Formula; Case; Theory; Remark; Electric quadrupole coupling constant C_Q of the O-17 nucleus [MHz]
a-InGaZnO4 obtained at a quenching rate of 270 K ps⁻¹; "O atom (bonded to 2 In, 1 Ga and 1 Zn; 2.79 Å from the defect) at an O vacancy (charge 0; the missing O was bonded to 1 In, 1 Ga and 1 Zn; nearest metals Ga at 1.6 Å, In at 2.4 Å, Zn at 2.5 Å, Zn at 2.8 Å and In at 3.0 Å)"; HSE06 on r2SCAN geometries; "such values missed their lab check; a learned potential made the glass; it may ionize in a larger cell"; 1.99